Simulation summary

N_O in low-density a-InGaZnO₄ (4.75 g/cm³), O site, original bond lengths 1.82 Å (Ga), 2.15 Å (In), 2.16 Å (In) by r²SCAN (remark: a learned potential made the glass; not checked against measurements, and a related check on crystals missed; the RPA puts such levels lower in energy; one site in one model) => (-/+) CTL below the CBM 1.09 eV